| Compound | Case | Functional | Remark | Interlayer binding energy E$_b$ per interface [meV/Å^2] | Dipole potential step (upper vacuum relative to lower vacuum) [mV] | Perpendicular 2D polarization P$_⊥$ (positive from bottom to top) [pC/m] |
|---|---|---|---|---|---|---|
| 4-layer stack of WSi2N4 in AbBcBbA BcCaCcB AbBcBbA BcCaCcB stacking | stacking listed bottom to top, anions in uppercase | r²SCAN+rVV10 | not checked against measurements | 27.65 | 132.0 | 1.169 |